crystal, system, method, remark, result
the aqueous oxidation of the Ga-P bond of Ga(OH)2(H2O)-PH2 (a cluster model of GaP) by H2O2, "no further explicit waters, etchant at 1 mol/L, multistep oxidation", ωB97M-V/SMD//B3LYP-D4, "this method missed its lab check; B3LYP-D4 and ωB97M-V disagree, so the saddle may be misplaced; probably too high, as this functional overestimates saddles with a long O-O bond; the metal has fewer neighbors than in many solids, so may react far more easily than its film; the metal may hold too few waters; ωB97M-V's barriers on metals are below measured ones", "Gibbs free energy barrier at 25 °C (largest rise from the reactants or any preceding minimum) 99.0 kJ mol⁻¹; log₁₀(k_TST/s⁻¹) per bond (25 °C, [etchant] = 1 M) -4.6"
NH₄⁺-assisted Hf–O cleavage by aqueous HF₂⁻ in the Hf(OH)₃-OHf(OH)₃ model of HfO₂, "3 further explicit waters, etchant at 1 mol/L, its parts already together, an alternative to the lowest path found, a path on which the metal first binds the new group", LC-ωPBE-D3(BJ)/SMD//B3LYP-D4, "this method missed its lab check; the metal has fewer neighbors than in many solids, so may react far more easily than its film; the metal may hold too few waters; ωB97M-V's barriers on metals are below measured ones; forms with a further bridge, which can be much lower, were left out", Gibbs free energy barrier at 25 °C (largest rise from the reactants or any preceding minimum) 52.1 kJ mol⁻¹
cleavage of the Si–O bond by HF in water for the SiF₃-OSi(OH)₃ cluster model of SiO₂, "2 further explicit waters, etchant at 1 mol/L, an alternative to the lowest path found, associative path", DLPNO-CCSD(T)/CBS//B3LYP-D4 plus ωB97M-V/SMD solvation, this method missed its lab check, Gibbs free energy barrier at 25 °C (largest rise from the reactants or any preceding minimum) 53.5 kJ mol⁻¹
"attack of aqueous HF₂⁻, accompanied by NH₄⁺, that breaks the Ge–Ge bond of the Ge cluster model Ge(GeH₃)₂(OH)-GeH₃", "3 further explicit waters, etchant at 1 mol/L, its parts already together, direct path with no adduct", PBE0-D3(BJ)/SMD//B3LYP-D4, this method missed its lab check; ωB97M-V's barriers for Ge and SiGe are far above those from measured etch rates, Gibbs free energy barrier at 25 °C (largest rise from the reactants or any preceding minimum) 130.2 kJ mol⁻¹; per-bond log10 TST rate (rate in s⁻¹) for 1 M preassociated etchant at T = 25 °C -10.0